We ran r2SCAN+rVV10 on MgMoN2 (10-12) on top of tetragonal BaTiO3 (100) and found that its work of separation W_sep is 1.67 J/m^2, its shortest distance across the interface is 1.93 Å and its interface dipole is 0.251 eV.
We ran r2SCAN on the (001) surface plane of Ta4Mo3Fe intermetallic [Pmmm] and found that its surface energy σ is 2.75 J/m^2.